A free-standing 2D crystal of TlHCl2 in P2_1/m (number of layers: 3) was studied in HSE06, where its calculated band gap equals 4.2 eV.
Within r2SCAN, the (111) surface of Co in Fm-3m (4.0 Å slab) is found to have an E_vac − EF of 4.9 eV. When Co (fcc, Fm-3m) is measured, the work function is 5 eV.